DFT results

Formula	Symmetry	System	Functional	Remark	Result
SnZr$_{2}$	P6$_{3}$/mmc	-	optB88-vdW	doubtful	density of states within about 0.2 eV of the Fermi level 0.419 states/eV per atom
cubic manganese hexafluorozirconate	Fm$\bar{3}$m	+1% (001) biaxial strain, out-of-plane dimension fixed	PET-OMat-S (machine-learned potential)	-	energy relative to the unstrained cell 1.960 meV/atom; mean in-plane stress, positive in tension 1.681 GPa
BiZn$_{3}$Ca$_{3}$P$_{2}$H$_{3}$	R3	-	GGA-PBEsol	without LO-TO splitting	highest zone-center phonon 1298 cm-1
Sn$_{2}$LaGe$_{2}$	P$\bar{3}$m1	-	r²SCAN	-	calculated band gap 0.00 eV
ScLuB$_{2}$O$_{6}$	R$\bar{3}$	ε_[0001] = +0.5%, uniaxial	HSE	-	volume 10.7 Å³/atom
ScFe$_{2}$MoN	P4/mmm	-	mBEEF	not the ground state	formation energy -0.14 eV/atom
MgSr$_{5}$O$_{6}$	C2/m	+2% isotropic strain within the (100) plane	r2SCAN+D3(BJ)-ATM	-	lowest optical phonon at the zone centre (negative if imaginary) -112.1 cm⁻¹; mean electronic relative permittivity 3.532; long-wavelength refractive index (mean over directions) 1.879
SrMgIrGa	R3m	-	r²SCAN	-	volume 23.6 Å³/atom